isolated Xe⁰–Hg⁰ atom pair, zero of energy at infinitely separated atoms, lowest electronic state obtained by scalar-relativistic Hartree-Fock (remark: not checked against measurements) -> pair interaction energy at an interatomic distance of 0.4 Å 9134.4 eV, pair interaction energy at an interatomic distance of 0.45 Å 6412.1 eV, pair interaction energy at an interatomic distance of 0.5 Å 4663.6 eV, pair interaction energy at an interatomic distance of 0.6 Å 2629.9 eV, pair interaction energy at an interatomic distance of 0.7 Å 1537.4 eV, pair interaction energy at an interatomic distance of 0.8 Å 939.1 eV
isolated K⁰–Tc⁰ atom pair, zero of energy at infinitely separated atoms, lowest electronic state obtained by scalar-relativistic r²SCAN (remark: not checked against measurements; r2SCAN's free Tc atom has a configuration that isn't the lowest in CCSD(T)) -> pair interaction energy at an interatomic distance of 1.5 Å 14.50 eV, pair interaction energy at an interatomic distance of 1.6 Å 9.309 eV, pair interaction energy at an interatomic distance of 1.8 Å 3.985 eV, pair interaction energy at an interatomic distance of 2 Å 1.948 eV, pair interaction energy at an interatomic distance of 2.2 Å 0.772 eV, pair interaction energy at an interatomic distance of 2.4 Å 0.079 eV
isolated Be⁰–Ne⁰ atom pair, zero of energy at infinitely separated atoms, lowest electronic state obtained by scalar-relativistic MP2 (remark: not checked against measurements) -> pair interaction energy at an interatomic distance of 0.05 Å 8352.6 eV, pair interaction energy at an interatomic distance of 0.07 Å 5366.2 eV, pair interaction energy at an interatomic distance of 0.1 Å 3236.2 eV, pair interaction energy at an interatomic distance of 0.125 Å 2290.2 eV, pair interaction energy at an interatomic distance of 0.15 Å 1687.8 eV, pair interaction energy at an interatomic distance of 0.2 Å 995.5 eV
isolated N⁰–Rh⁰ atom pair, zero of energy at infinitely separated atoms, lowest electronic state obtained by scalar-relativistic LDA (remark: not checked against measurements) -> pair interaction energy at an interatomic distance of 0.45 Å 859.7 eV, pair interaction energy at an interatomic distance of 0.5 Å 638.0 eV, pair interaction energy at an interatomic distance of 0.6 Å 351.4 eV, pair interaction energy at an interatomic distance of 0.7 Å 188.5 eV, pair interaction energy at an interatomic distance of 0.8 Å 100.5 eV, pair interaction energy at an interatomic distance of 0.9 Å 52.83 eV
an isolated pair of neutral K and Cr atoms, lowest electronic state found, relative to the separate atoms by scalar-relativistic MP2 (remark: not checked against measurements) -> pair interaction energy at an interatomic distance of 0.5 Å 909.5 eV, pair interaction energy at an interatomic distance of 0.6 Å 532.8 eV, pair interaction energy at an interatomic distance of 0.7 Å 304.7 eV, pair interaction energy at an interatomic distance of 0.8 Å 177.3 eV, pair interaction energy at an interatomic distance of 0.9 Å 112.1 eV, pair interaction energy at an interatomic distance of 1 Å 75.14 eV
isolated Ge⁰–Tc⁰ atom pair, zero of energy at infinitely separated atoms, lowest electronic state obtained by scalar-relativistic PBE0 (remark: not checked against measurements) -> pair interaction energy at an interatomic distance of 1.3 Å 38.82 eV, pair interaction energy at an interatomic distance of 1.4 Å 23.73 eV, pair interaction energy at an interatomic distance of 1.5 Å 13.85 eV, pair interaction energy at an interatomic distance of 1.6 Å 7.169 eV, pair interaction energy at an interatomic distance of 1.8 Å 0.179 eV, pair interaction energy at an interatomic distance of 2 Å -2.442 eV
isolated C⁰–Ta⁰ atom pair, zero of energy at infinitely separated atoms, lowest electronic state obtained by scalar-relativistic ωB97M-V (remark: not checked against measurements; lacks spin-orbit coupling, which matters here) -> pair interaction energy at an interatomic distance of 1.4 Å -1.246 eV, pair interaction energy at an interatomic distance of 1.5 Å -3.475 eV
isolated V⁰–I⁰ atom pair, zero of energy at infinitely separated atoms, lowest electronic state obtained by scalar-relativistic CCSD(T) (remark: not checked against measurements) -> pair interaction energy at an interatomic distance of 0.9 Å 267.3 eV, pair interaction energy at an interatomic distance of 1 Å 178.3 eV, pair interaction energy at an interatomic distance of 1.1 Å 117.9 eV, pair interaction energy at an interatomic distance of 1.2 Å 77.71 eV, pair interaction energy at an interatomic distance of 1.3 Å 52.11 eV, pair interaction energy at an interatomic distance of 1.4 Å 34.78 eV
isolated Mg⁰–Hg⁰ atom pair, zero of energy at infinitely separated atoms, lowest electronic state obtained by scalar-relativistic PBE0 (remark: not checked against measurements) -> pair interaction energy at an interatomic distance of 0.6 Å 799.8 eV, pair interaction energy at an interatomic distance of 0.7 Å 475.9 eV, pair interaction energy at an interatomic distance of 0.8 Å 298.0 eV, pair interaction energy at an interatomic distance of 0.9 Å 192.3 eV, pair interaction energy at an interatomic distance of 1 Å 124.9 eV, pair interaction energy at an interatomic distance of 1.1 Å 81.87 eV
an isolated pair of neutral Na and Kr atoms, lowest electronic state found, relative to the separate atoms by scalar-relativistic PBE0 (remark: not checked against measurements) -> pair interaction energy at an interatomic distance of 3 Å 0.134 eV, pair interaction energy at an interatomic distance of 3.25 Å 0.077 eV, pair interaction energy at an interatomic distance of 3.5 Å 0.044 eV
isolated F⁰–Sc⁰ atom pair, zero of energy at infinitely separated atoms, lowest electronic state obtained by scalar-relativistic PBE0 (remark: not checked against measurements) -> pair interaction energy at an interatomic distance of 0.9 Å 47.33 eV, pair interaction energy at an interatomic distance of 1 Å 27.99 eV, pair interaction energy at an interatomic distance of 1.1 Å 15.44 eV, pair interaction energy at an interatomic distance of 1.2 Å 6.994 eV, pair interaction energy at an interatomic distance of 1.3 Å 1.378 eV, pair interaction energy at an interatomic distance of 1.4 Å -2.189 eV
an isolated pair of neutral Kr and Zr atoms, lowest electronic state found, relative to the separate atoms by scalar-relativistic CCSD(T) (remark: not checked against measurements) -> pair interaction energy at an interatomic distance of 1.5 Å 30.32 eV, pair interaction energy at an interatomic distance of 1.6 Å 21.18 eV, pair interaction energy at an interatomic distance of 1.8 Å 10.37 eV, pair interaction energy at an interatomic distance of 2 Å 4.924 eV, pair interaction energy at an interatomic distance of 2.2 Å 2.380 eV, pair interaction energy at an interatomic distance of 2.4 Å 1.176 eV
isolated Fe⁰–W⁰ atom pair, zero of energy at infinitely separated atoms, lowest electronic state obtained by scalar-relativistic MP2 (remark: not checked against measurements; lacks spin-orbit coupling, which matters here) -> pair interaction energy at an interatomic distance of 1 Å 118.8 eV, pair interaction energy at an interatomic distance of 1.6 Å -3.535 eV, pair interaction energy at an interatomic distance of 2 Å -0.175 eV
isolated Sc⁰–Ir⁰ atom pair, zero of energy at infinitely separated atoms, lowest electronic state obtained by scalar-relativistic PBE0 (remark: not checked against measurements) -> pair interaction energy at an interatomic distance of 0.3 Å 9124.7 eV, pair interaction energy at an interatomic distance of 0.35 Å 6109.3 eV, pair interaction energy at an interatomic distance of 0.4 Å 4191.0 eV, pair interaction energy at an interatomic distance of 0.45 Å 2942.1 eV, pair interaction energy at an interatomic distance of 0.5 Å 2119.3 eV, pair interaction energy at an interatomic distance of 0.6 Å 1170.4 eV
isolated O⁰–Os⁰ atom pair, zero of energy at infinitely separated atoms, lowest electronic state obtained by scalar-relativistic PBE0 (remark: not checked against measurements; lacks spin-orbit coupling, which matters here) -> pair interaction energy at an interatomic distance of 0.8 Å 145.4 eV, pair interaction energy at an interatomic distance of 0.9 Å 79.93 eV, pair interaction energy at an interatomic distance of 1 Å 42.74 eV, pair interaction energy at an interatomic distance of 1.1 Å 21.01 eV, pair interaction energy at an interatomic distance of 1.2 Å 8.260 eV, pair interaction energy at an interatomic distance of 1.3 Å 1.010 eV
isolated Ba⁰–Tl⁰ atom pair, zero of energy at infinitely separated atoms, lowest electronic state obtained by scalar-relativistic LDA (remark: not checked against measurements; lacks spin-orbit coupling, which matters here) -> pair interaction energy at an interatomic distance of 1.2 Å 157.8 eV, pair interaction energy at an interatomic distance of 1.3 Å 106.0 eV, pair interaction energy at an interatomic distance of 1.4 Å 72.36 eV, pair interaction energy at an interatomic distance of 1.5 Å 49.95 eV, pair interaction energy at an interatomic distance of 1.6 Å 34.70 eV, pair interaction energy at an interatomic distance of 1.8 Å 16.81 eV